PBE run on Fe2Mn(010) surface (#65), 4.0 Å slab (remark: doubtful) finished: computed band gap = 0.00 eV
MACE-MPA-0 (machine-learned potential) run on CaMgH4 (P21/m), (100) surface, 5.8 Å film finished: surface energy γ = 0.85 J m-2
rev-vdW-DF2 run on 1T-platinum diselenide, two-dimensional crystal, 1-layer slab finished: formation energy = -0.28 eV atom⁻¹
r2SCAN run on GeNiPdSi (#6) finished: average DOS within approximately ±0.4 eV of the Fermi level = 0.280 states/eV per atom
r2SCAN+rVV10 run on PbSnSe2Te (R3m), Br substituting for Te, 1 in 7 finished: average DOS within approximately ±0.4 eV of the Fermi level = 0.417 states/eV per atom
PET-OMAD-S (machine-learned potential) run on NOScV(11-20) surface (#160), 6.0 Å slab finished: surface energy γ = 2.08 J m-2
PBE run on ordered Sn0.5Ge0.5O2(100) surface (#65), 9.7 Å slab finished: ionization energy = 7.73 eV
PBEsol run on FeNi (Pm-3m) (remark: doubtful: the cell and its end members may not have kept one structure) finished: ΔH_mix from the Im-3m end members Fe and Ni = 57.85 meV atom⁻¹
PET-OMat-S+D3(BJ) (machine-learned potential) run on defect chalcopyrite zinc aluminum selenide finished: formation energy = -0.80 eV atom⁻¹
optB88-vdW run on Bi2MnTe4 (#166), two-dimensional crystal, N = 2 layers finished: magnetization M = 0.71 μ_B/atom
revPBE run on monoclinic zirconium dioxide(001) surface (#14), 10.4 Å slab finished: ionization energy = 6.87 eV
PBEsol run on Au4P2PbSb2Si (#38) finished: formation energy = 0.17 eV atom⁻¹
PBEsol run on thorium diantimonide (ThSb2) (#67), lead on the antimony site (Pb_{Sb}) (5-fold site), +1.5% (110) epitaxial strain, dopant fraction 1/16 finished: cell parameter a = 6.148 Å, unit-cell edge length b = 6.267 Å, lattice constant c = 9.134 Å, average distance from the dopant site to its 5 nearest neighbors = 3.274 Å, relative change in volume per atom = 0.205 %
LDA run on ordered In0.5Ga0.5P (#156), neutral vacant phosphorus site (Va_{P}) (next to 4 In), periodic cell with 32 atoms finished: mean outward displacement of first-shell atoms from the defect site = -0.269 Å, largest atomic shift in the host crystal = 0.282 Å
PBE+D3 run on ordered InSe0.5S0.5 (#6), two-dimensional crystal, N = 2 layers finished: EA = 4.71 eV
AM05 run on tetragonal tungsten disilicide finished: average DOS within approximately ±0.2 eV of the Fermi level = 0.080 states/eV per atom